Computed values

Compound & Case & Method & Remark & Result \\
\hline
a-SiO2 with a surface OH coverage of 4.1 per nm² & reaction O-H* + MoO2Cl2 → O-MoO2Cl* + HCl at a full inhibitor layer of butanoic acid (bound by nPrCOOH + OH* → C4H7O2* + H2O; 3.4 per nm²), 1.45 nm² surface unit cell & r2SCAN+rVV10 & an unconfirmed saddle; one patch of a glass that a learned potential made; the slab has a lower form & Bader partial charge on the reacting O atom in the transition-state structure -1.45 e; Bader partial charge on the reacting H atom in the transition-state structure 0.48 e; Bader partial charge on the reacting Mo atom in the transition-state structure 2.58 e; Bader partial charge on the reacting Cl atom in the transition-state structure -0.48 e \\
a-Al2O3 with a surface OH coverage of 7.2 per nm² & reaction [C2H5O]* + Mo(CO)6 → [C2H5O]Mo(CO)5* + CO at a full inhibitor layer of ethanol (bound by EtOH + OH* → C2H5O* + H2O; 5.4 per nm²), less one molecule per cell,, 1.11 nm² surface unit cell & r2SCAN+rVV10 & one patch of a glass that a learned potential made; the slab has a lower form & Bader partial charge on the reacting O atom in the transition-state structure -1.36 e; Bader partial charge on the reacting Mo atom in the transition-state structure 1.47 e; Bader partial charge on the reacting C atom in the transition-state structure 1.16 e \\